α-quartz SiO2 (space group P3221), Sn on Si's site next to a vacancy of O, net spin 1 μB at charge +1 and 0 μB at charge 0 by DD-r²SCAN (remark: one charge is never the lowest (negative U); one vibration describes it poorly; other motions may carry the capture; such barriers missed their lab check, and real ones can be far lower) => Marcus capture barrier (electron capture at charge +1) 2.02 eV
β-gallium sesquioxide (space group C2/m), oxygen-site arsenic, 4-fold Ga-coordinated O site, mean distance 2.01 Å, total magnetic moment 0 μB for q = +3 and 1 μB for q = +2, metastable configuration for q = +2 by HISS (remark: it has rearranged away from the named sites; one charge is never the lowest (negative U); the carrier changes its orbital on the way; the host also self-traps holes; from an extrapolated curve; such barriers missed their lab check, and real ones can be far lower) => Marcus capture barrier (hole capture at charge +2) 0.54 eV
β-trisilicon tetranitride (space group P6$_3$/m), silicon-on-nitrogen antisite defect adjacent to the nitrogen vacancy, on N bonded to 3 Si at 1.73 Å on average and N bonded to 3 Si at 1.74 Å on average, magnetization 0 μB per cell at charge +2 and 1 μB per cell at charge +1, not the lowest-energy form at charge +2 by HSE06 hybrid DFT (remark: such barriers missed their lab check, and real ones can be far lower) => Marcus capture barrier (electron capture at charge +2) 2.50 eV, classical capture barrier from the configuration-coordinate curves (hole capture at charge +1) 0.06 eV, Marcus capture barrier (hole capture at charge +1) 0.04 eV
monoclinic hafnium(IV) oxide, hafnium-site tin adjacent to the oxygen vacancy, 3-fold Hf-coordinated O site, mean distance 2.08 Å, total magnetic moment 0 μB for q = +2 and 1 μB for q = +1, metastable configuration for q = +1 by DD-r²SCAN (remark: one charge is never the lowest (negative U); such barriers missed their lab check, and real ones can be far lower) => Marcus capture barrier (electron capture at charge +2) 0.18 eV